Calculated properties

Q: What does PBEsol give for AlGa₂N₆Sc₃ (space group Cm)?
A: The cell length a is 11.65 angstrom, the b lattice parameter is 3.347 angstrom, the length of lattice vector c is 7.736 angstrom, the ρ_calc is 4.297 g/cc, the mean nearest-neighbour distance is 1.962 angstrom and the lattice parameter β (conventional cell) is 99.26 deg.